* CH3C(CH)(CH2)NH2(ads) → CH3C(C)(CH2)NH2(ads) + H(ads) on the Pt(111) surface: rev-vdW-DF2 (remark: this method missed its lab check) activation barrier from the adsorbed reactant 0.72 eV
* Ga2O3 with an amorphous structure, O atom (neighbours Ga at 1.91 Å (which has 4 O), Ga at 1.93 Å (5 O), Ga at 2.24 Å (5 O), Ga at 2.27 Å (5 O); 1.55 Å from the defect) at an O vacancy (charge +2; the missing O was bonded to 3 Ga; nearest metals Ga at 1.7 Å, Ga at 2.0 Å, Ga at 2.8 Å, Ga at 3.3 Å and Ga at 3.3 Å): LAK ΔSCF on r²SCAN geometries (remark: not checked against measurements; a learned potential made the glass; includes a lasting rearrangement of the glass; without the cell's charged background, about 0.2 eV higher per unit of positive charge) core-level O 1s binding-energy shift (relative to its element's mean in the defect-free film) 0.11 eV
* In2O3 with an amorphous structure, In atom (bonded to 5 O; 3.90 Å from the defect) at interstitial H (charge +1; as a hydroxyl; nearest metals In at 2.4 Å, In at 2.4 Å, In at 2.5 Å, In at 2.7 Å and In at 3.5 Å): r2SCAN (remark: such values missed their lab check, which had only other elements; a learned potential made the glass; the structure isn't a minimum in HSE06) quadrupole coupling C_Q of ¹¹⁵In 194 MHz, field-gradient asymmetry η 0.57
* bare Cu(100) slab, C atom (in CH3; bonded to 3 H, and to 2 Cu of the surface; one of 2 alike) of reacted InMe3 (split into CH3In (on Cu) and 2 × CH3 (on Cu)), adsorbed at an areal density of 0.99/nm²: r²SCAN ΔSCF on r²SCAN+rVV10 geometries (remark: not checked against measurements; other products may be lower) core-level C 1s binding-energy shift (relative to C bonded to 3 H and In in gaseous InMe3, after adding the adsorbate-free surface's work function) -1.30 eV, initial-state part of the C 1s shift (relative to C bonded to 3 H and In in gaseous InMe3, after adding the adsorbate-free surface's work function) 1.46 eV, final-state (screening) part of the C 1s shift (relative to C bonded to 3 H and In in gaseous InMe3, after adding the adsorbate-free surface's work function) -2.76 eV
* AlN (aluminum nitride), B atom occupying an Al lattice site next to a B atom occupying an Al lattice site, charge -1, spin 1/2, about C1 symmetry, nucleus: Al with 4 N at 1.88 to 2.01 Å, 3.18 Å from the atom with the most spin: r²SCAN on HSE06 geometries (remark: this charge is never the stable one; the isotropic part lacks core polarization) isotropic ²⁷Al hyperfine coupling a 86.4 MHz, axial ²⁷Al hyperfine coupling b (A∥ = a + 2b) 3.10 MHz
* a-InGaZnO4 with 6.9 surface OH sites per nm², band of the bend of OH bonded to In and Zn (mixed with the Ga-O stretch of O bonded to Ga and Si; the lower in wavenumber of 2 such; one mode per cell) at the reacting site after the step O-H* + O-SiH2(NHtBu)* → (O)2SiH2* + tBuNH2 (earlier: SiH2(NHtBu)2 binds at O-H and loses NHtBu as tBuNH2), slab model with a cell area of 1.2 nm²: rev-vdW-DF2 (remark: not checked against measurements; one small patch, and a learned potential made the glass; the product may have lower forms; less sure, as it couples to atoms that were held) infrared intensity (per cell, field normal to the surface) 16 km/mol
* TaN(001)/m-HfO2(001)/TaN(001) stack, O vacancy (1.9 Å into the monoclinic HfO2(001) from the electrode's outer plane; nearest its centre are N at 0.8 Å, Hf at 1.5 Å and Ta at 2.1 Å) in a stack: PBEsol on r²SCAN geometries (remark: atoms' shifts narrowly missed their lab check; one small model of the interface; the stack has a lower, rebuilt form; atoms move off their sites) initial-state N 1s binding-energy shift caused by the defect (one atom 0.8 Å from the defect's centre) -0.86 eV, initial-state Hf 4f binding-energy shift caused by the defect (one atom 1.5 Å from the defect's centre) 0.27 eV, initial-state Ta 4f binding-energy shift caused by the defect (one atom 2.1 Å from the defect's centre) -0.36 eV, initial-state O 1s binding-energy shift caused by the defect (one atom 2.5 Å from the defect's centre) -0.08 eV, initial-state Hf 4f binding-energy shift caused by the defect (one atom 2.6 Å from the defect's centre) -0.42 eV, initial-state O 1s binding-energy shift caused by the defect (one atom 2.8 Å from the defect's centre) 0.00 eV
* Si dangling-bond defect of the Si_2O≡Si type near the interface of Al2O3 on Si(001), 0.6 Å into the Si from interface 2, the lower (001) face of Si against Al2O3, total charge 0, reaction: Si• + HF → Si-F + H: HISS (remark: one path at one site in one model; an end point may not be fully relaxed; not checked against measurements) reaction energy from separated reactants to separated products -0.24 eV
* θ-Al2O3 (#12), Zn in an interstitial position, lowest-energy structure on the migration pathway: PBEsol (remark: a rival form or path lies close; not checked against measurements) lowest principal value of the elastic dipole (positive if it expands the crystal) (charge 0) 16.2 eV, middle principal value of the elastic dipole (positive if it expands the crystal) (charge 0) 19.4 eV, highest principal value of the elastic dipole (positive if it expands the crystal) (charge 0) 25.5 eV
* a-InGaZnO (In:Ga:Zn = 3:2:1), O atom (neighbours Ga at 1.93 Å (which has 4 O), In at 2.04 Å (4 O), In at 2.20 Å (5 O), In at 2.50 Å (5 O); 2.03 Å from the defect) at an O vacancy (charge +2; the missing O was bonded to 1 In, 1 Ga and 1 Zn; nearest metals Ga at 2.1 Å, Zn at 2.1 Å, In at 2.2 Å, Ga at 3.1 Å and Ga at 3.3 Å): HSE06 on r²SCAN geometries (remark: such values missed their lab check; a learned potential made the glass) quadrupole coupling C_Q of ¹⁷O 2.52 MHz, field-gradient asymmetry η 0.56
* three-step thermal Rh ALD (Rh(C2H4)2(acac) → O3 → H2) on Rh(111), doses: 10 Pa for 2 s then 100 Pa for 10 s then 100 Pa for 10 s, with 5 s purges, acac: acetylacetonate: a mean-field microkinetic model on r²SCAN+rVV10//rev-vdW-DF2 (worse than guessing on published processes) (remark: this model missed its lab check; depends on steps whose barriers are unknown; the model has no sink for the precursor's carbon, so any that stays limits growth; the slab's lower magnetic state isn't used; near this end, the cycles swing, perhaps falsely, and their mean is taken) lowest temperature of the ALD window (scanned from 50 to 400 °C) 75 °C
* diamond cubic Si (Fd-3m), Al on Si's site next to Se on Si's site, charge 0, spin 1/2, about C3v symmetry, nucleus: Si with 4 Si at 2.36 Å, 3.7 Å from the atom with the most spin, mean of 6 alike: HSE06 (remark: probably depends on the cell's size) net spin on the atom (in its Voronoi cell) 0.014 electrons, net s spin on the atom (in its PAW sphere) 0.002 electrons, net p spin on the atom (in its PAW sphere) 0.001 electrons, net d spin on the atom (in its PAW sphere) 0.001 electrons
* monolayer of Al2S2Se adopting the α-In2Se3 structure, layer sequence S–Al–Se–Al–S from top to bottom, in a form with sixfold metals and the middle anion centred (AbCaB), on its own relaxed lattice: LDA (remark: not checked against measurements) energy relative to the polar form -97.00 meV per 5-atom cell
* InF3(01-12), reaction In(OH)* + 2 F* → In vacancy + InF2(OH)(g) at a top In atom (originally bonded to 6 F), 1.17 nm² cell: rev-vdW-DF2//r²SCAN+rVV10 (remark: not checked against measurements) desorption energy of the etch product 4.43 eV
* OH-terminated α-cristobalite SiO2(101) with 4.9 OH nm⁻² as single silanols, reaction O-GeH3* + NH3 → O-GeH2(NH2)* + H2 (co-reactant's ligand exchange; following O-H* + Ge2H6 → O-GeH3* + GeH4; the grafted Ge is bonded to one O of the surface; GeH3 = germyl), computational cell spanning 1.63 nm^2: HSE06-D3(BJ)//r²SCAN+rVV10 with a ωB97M-V cluster correction (remark: r2SCAN+rVV10 missed its lab check on barriers) activation barrier (from the adsorbed state) 1.88 eV, transition-state energy (relative to the separated reactants) 1.23 eV, reverse barrier (from the adsorbed products) 1.61 eV
* a-InGaZnO (In:Ga:Zn = 1:3:2), O atom (bonded to 1 Ga and 2 Zn; 3.14 Å from the defect) at interstitial H (charge -1; as H on metal; nearest metals Zn at 1.8 Å, In at 2.0 Å, Zn at 2.0 Å, Ga at 3.1 Å and Zn at 3.6 Å): LAK on r²SCAN geometries (remark: such values missed their lab check; a learned potential made the glass; usually not the lowest form at this charge; includes a lasting rearrangement of the glass) quadrupole coupling C_Q of ¹⁷O 4.76 MHz